monoclinic zirconium oxide, Ta–O complex (Ta(Zr)–O(i)), charge 0, spin 1/2, about C1 symmetry, nucleus: Zr with 7 O at 2.06 to 2.30 Å, 3.12 Å from the atom with the most spin by PBEsol on HSE06 geometries (remark: this charge is never the stable one; the sign means little, as η is near 1) => ⁹¹Zr nuclear quadrupole coupling constant (NQCC) 21.9 MHz